{"formula": "Rh3Y(10-10) surface", "sg": "P6_3/mmc", "xc": "DFT (r2SCAN)", "ΔE_ads of undissociated H2 at the r²SCAN level [eV]": -0.17}